{"formula": "C on O's site with added H near the interface of amorphous Al2O3 on bixbyite In2O3(001)", "case": "0.4 Å into the amorphous Al2O3 from interface 1", "xc": "DFT-r2SCAN", "remark": "one site in one model; one charge is only metastable; the passivant doesn't stay bonded at the defect; the defect moves or rebonds away from this site; includes a wider rearrangement of the stack; an unsure charge correction; the same calculation in HSE06 missed its lab check", "+5/+4 ionization level above the VBM of bixbyite In2O3 [eV]": 3.01}